Computed values

| crystal | symmetry | system | functional | remark | result |
|---|---|---|---|---|---|
| RuPd2NiGe2 | P4/nmm | (100) surface, 3.6 Å film | LDA | doubtful: it includes the strain energy of another functional's geometry | surface energy σ 1.72 J/m^2 |
| Ta₂AsP(010) | #44 | 5.1 Å thick | PBE | doubtful: it includes the strain energy of another functional's geometry | surface energy σ 2.70 J/m^2 |
| MgZnO₂(11-20) | #156 | 8.2 Å thick | HSE06@PBE | - | EA 3.25 eV |
| InScZnO₄ | #160 | neutral vacancy on the zinc sublattice (VZn), 28-atom cell, chemical potentials of the pure elements | r2SCAN | - | formation energy 6.12 eV |
| YAl₅N₆ | #10 | - | PBEsol | - | volumetric mass density 4.537 g/cm³; nearest-neighbor distance averaged over all atoms 2.038 Å; unit-cell edge length a 5.172 Å; lattice parameter b 2.983 Å; unit-cell parameter c 7.305 Å; lattice angle β of the conventional cell 90.15 ° |
| InGaAlN₃(11-20) | #156 | 4.9 Å thick | PBE | - | nearest-neighbor distance averaged over all atoms 1.903 Å; geometric slab thickness excluding atomic radii 3.770 Å; shortest nearest-neighbor distance 1.804 Å |
| KMgZn₃AsO₃ | #38 | - | WC | doubtful | hole effective mass (harmonic mean over directions) 0.549 mₑ |
| Na₃LiO₂ | #224 | - | LDA | - | heat of formation -1.49 eV atom⁻¹ |
| BiSb3Se6 | Cm | sheet, 2 layers | HSE06@PBE | - | computed band gap 0.74 eV |
| Mg2ZnO3 | P-3m1 | - | CHGNet 0.3.0 (machine-learned potential) | - | cell volume per atom 9.8 Å3/atom |
| 2H-AuAlO2 | P63/mmc | (11-20) surface, 7.3 Å film | HSE06@PBE | - | computed band gap 1.62 eV |
| HfZrTiGeO₈ | #47 | - | PBE | - | polycrystalline shear wave velocity 4.087 km s⁻¹; Debye temperature from elastic wave velocities 599.1 K |